Simulation summary

compound, case, functional, remark, "isotropic O-17 hyperfine coupling constant of the atom with the largest spin density, charge state +1 [MHz]"
Hf-site Zn near the a-HfO₂/a-InGa₃Zn₂O₈ interface, "layer: amorphous HfO₂, distance from interface 2: 2.5 Å, bonded atoms: 6 O", HSE06, one site in one model; this method missed its lab check, -50.6